Simulation summary

DFT (r2SCAN) run on ordered Ba₀.₅Sr₁.₅Zn (space group P4mm, no. 99) finished: mean Bader charge (Ba) = 0.79 e, mean Bader charge (Sr) = 0.94 e, mean Bader charge (Zn) = -1.81 e
r²SCAN+U run on Y₂NiGeO₆ (space group P2₁/c, no. 14) finished: mean Bader charge (Y) = 2.25 e, mean Bader charge (Ni) = 1.31 e, mean Bader charge (Ge) = 2.51 e, mean Bader charge (O) = -1.39 e
DFT (r2SCAN) run on Ca3Pt3In (space group Cmcm) finished: mean Bader charge (Ca) = 1.39 e, mean Bader charge (Pt) = -1.46 e, mean Bader charge (In) = 0.23 e
DFT (r2SCAN) run on MgIrSn₃ (space group C2/m, no. 12) finished: mean Bader charge (Mg) = 1.56 e, mean Bader charge (Ir) = -1.85 e, mean Bader charge (Sn) = 0.10 e